When ScCoRuGe in F-43m, No. 216 is calculated with r2SCAN, the reflectance (450 nm) is 51 %, the reflectance (550 nm) is 44 %, the reflectance (633 nm) is 52 % and the reflectance (650 nm) is 53 %.
We ran r2SCAN+U on K2CeAlSi4O12 in C2/c, No. 15 and found that its electron density of states mass is 12 m_e, its effective density of conduction states at 300 K is 1e+21 per cm³, its distance to the next conduction band of its spin is 0.00 eV, its distance to the conduction bottom of the other spin is 0.05 eV, its hole density of states mass is 14 m_e and its effective density of valence states at 300 K is 1.3e+21 per cm³.
We ran r2SCAN on ZrW2B4 in Immm, No. 71 and found that its absorption of a small sphere in water (400 to 700 nm) is 14 μm²/μm³ and its absorption of a small sphere in water (700 to 1350 nm) is 4.5 μm²/μm³.
We ran r2SCAN on NaHf2(AsO4)3 in R-3c and found that its hole mass (in the ab plane) is 1.8 m_e and its hole mass (along c) is 7.3 m_e.
We ran r2SCAN on YCrAl5 in P4/mmm, No. 123 and found that its interband ε2 (3 eV) is 19 and its interband ε2 (5 eV) is 9.3.
When Cs2CuNbS4 in Fddd, No. 70 is calculated with r2SCAN+rVV10, the field gradient Vzz (Cs) is -2.69 ×10²¹ V/m², the field gradient's asymmetry (Cs) is 0.75, the quadrupole coupling size (Cs) is 0.223 MHz, the highest NQR line (Cs) is 0.045 MHz, the field gradient Vzz (Cu) is -1.41 ×10²¹ V/m² and the field gradient's asymmetry (Cu) is 0.40.
We ran r2SCAN+rVV10 on Rb5AsS4Cl2 in Amm2, No. 38 and found that its electron mass (along b) is 0.96 m_e, its electron mass (along c) is 1.5 m_e and its electron mass (along a) is 22 m_e.
We ran r2SCAN+rVV10 shifted to the HSE06 gap on SbH3C2O4F6 in Cc, No. 9 and found that its onset of direct absorption at 1 per μm is 5.39 eV, its computed onset above band gap is 0.11 eV, its onset of direct absorption at 10 per μm is 6.34 eV, its direct absorption at 589 nm is 0.00 per μm and its efficiency of an ideal solar cell 0.5 μm thick by direct absorption is 0.0 %.